formula; symmetry; system; theory; remark; highest zone-center phonon frequency [cm-1]
CAsO3; R-3m, No. 166; -; r2SCAN+D3(BJ); without LO-TO splitting; 1528
RbNa2P; Pmmn, No. 59; -; HSE06; without LO-TO splitting; 229
MgSn5; P-62m, No. 189; +1.5% [0001] uniaxial strain; r2SCAN; without LO-TO splitting; 142
ordered NiGeS0.5Te1.5; R3m, No. 160; -; MACE-MPA-0 (machine-learned potential); "doubtful: it relaxed to a cell whose proportions differ from the given one's by over 8%; without LO-TO splitting"; 210
ordered Ba0.5Sr0.5ZrO3; Imm2, No. 44; -; SevenNet-l3i5+D3(BJ) (machine-learned potential); without LO-TO splitting; 788
HgAuBi2As2; Pm, No. 6; -; PBEsol; without LO-TO splitting; 148
HfRh; Pmma, No. 51; -; PBEsol; without LO-TO splitting; 161
Sc2NbSiO7; Cm, No. 8; in the Sc2NbVO7 lattice; PBEsol; without LO-TO splitting; 978
Ta8Hg; I4/mmm, No. 139; -; PBEsol; without LO-TO splitting; 183
Bi5SbWO12; P1, No. 1; -; PBEsol; without LO-TO splitting; 802
Sn2TiS2Se4; P-3m1, No. 164; under biaxial strain of -1.5% in the (0001) plane; MACE-MPA-0+D3(BJ) (machine-learned potential); without LO-TO splitting; 315
BaSrCu2S2F2; P4mm; +1.2% shear strain between [110] and [001]; PBEsol; without LO-TO splitting; 306
MnRuRhGe; F-43m, No. 216; -; HSE12; without LO-TO splitting; 270
BeCdSeTe; Pmm2, No. 25; under biaxial strain of +1% in the (100) plane; HSE06; without LO-TO splitting; 464
OsSb4; C2221; -; PET-OMat-S (machine-learned potential); without LO-TO splitting; 201
CaAgGaAl2; I4mm, No. 107; -; HSE06; without LO-TO splitting; 267
Ni2CuAl; P4/mmm; -; MACE-MPA-0 (machine-learned potential); without LO-TO splitting; 299
ordered Cd0.2Zn0.8O; I-4m2, No. 119; -; r2SCAN; without LO-TO splitting; 545
Ag2PbCl4; C2/m, No. 12; in the Ag2PbBr4 lattice; PBEsol; without LO-TO splitting; 211
Mo2Pd5Ir; Amm2, No. 38; under +2.25% shear between [100] and [001]; SevenNet-0 (machine-learned potential); without LO-TO splitting; 201
SnIn4Te7; P-3m1, No. 164; -; rVV10; without LO-TO splitting; 136
In2Ge2O7; Fd-3m; -; HSE06; without LO-TO splitting; 829
TiRhCuGa; F-43m; -2.4% biaxial strain in the (111) plane; r2SCAN; without LO-TO splitting; 258
MgCd2Zn3Se6; Cm, No. 8; -; MACE-MPA-0+D3(BJ) (machine-learned potential); without LO-TO splitting; 298